First-principles data

orthorhombic LuSn<sub>2</sub> in Cmcm, No. 63 by r2SCAN → N(E) within ~0.2 eV of E<sub>F</sub> 0.386 states/eV per atom
trigonal HfSeTe in P-3m1, No. 164, two-dimensional crystal, thickness of 3 layers by rev-vdW-DF2 → N(E) within ~0.2 eV of E<sub>F</sub> 0.222 states/eV per atom